Calculated properties

GGA-PBEsol gives S on a lattice site (S_Au) in gold [Fm-3m, No. 225] (remark: it may have changed its form; this method missed its lab check) a change in formation energy at +2% biaxial strain in the (111) plane in the most favourable orientation of -86 meV. PBEsol ΔSCF on r2SCAN+rVV10 geometries gives an F atom (in C5HF6O2; bonded to C; one of 6 alike) of reacted hexafluoroacetylacetone (enol) (split into C5HF6O2 (on Y) and H (on O)) on surface-hydroxylated bixbyite-structured Y2O3(111) bearing 3.1 bridge-bonded OH per nm² (θ = 0.52 nm⁻²) (remark: not checked against measurements; other products may be lower) a core-level F 1s binding-energy shift (relative to F bonded to C in gaseous Hhfac, a mean over 6 such atoms) of -1.59 eV.